Computed values

Compound & Space group & Method & Result \\
\hline
monoclinic K4EuGe2Se6 & C2, no. 5 & r2SCAN+rVV10 & electron density-of-states effective mass 0.74 m₀; conduction band effective density of states Nc at 300 K 1.6e+19 per cm³; energy separation to the next conduction band of the same spin 0.62 eV; absolute energy difference between the majority- and minority-spin conduction band edges 0.02 eV; effective hole mass for density of states calculations 29 m₀; NV (300 K) 4e+21 per cm³ \\
tetragonal Rb2KAgF6 & I4/m, no. 87 & r2SCAN shifted to the HSE06 gap & ordinary index no at 589 nm (E ⊥ c) 1.61; RI at 589 nm (along c) 1.63 \\
rhombohedral Sr2BiScO6 & R-3, no. 148 & r2SCAN meta-GGA & absolute value of eQV_zz/h at the bismuth nucleus 24.4 MHz; highest ν_NQR(Bi) 4.06 MHz; principal EFG component Vzz at the Sc site 0.90 ×10²¹ V/m²; asymmetry parameter η of the Sc EFG tensor 0.00; absolute value of eQV_zz/h at the scandium nucleus 4.76 MHz; highest ν_NQR(Sc) 1.02 MHz \\
Li4GdBiO6 & C2 & r2SCAN meta-GGA & Bader partial charge averaged over Li sites 0.91 e; Bader partial charge averaged over Gd sites 2.11 e; Bader partial charge averaged over Bi sites 2.48 e; Bader partial charge averaged over O sites -1.37 e \\